Formula; Symmetry; Functional; Result
NiV2O6; P-1; HSE06, on the structure from r2SCAN+U; electronic permittivity 5.03
PbMg2Cl6; P-31m; DFT-r2SCAN; "electronic permittivity 3.29; lowest optical vibration at Γ 49 cm⁻¹; highest vibration at Γ, with the longitudinal shift 360 cm⁻¹"
Al₂Si₂O₅(OH)₄; #1; DFT-r2SCAN; electronic permittivity 2.47
Ba₂GeS₄; #62; DFT-r2SCAN; electronic permittivity 4.93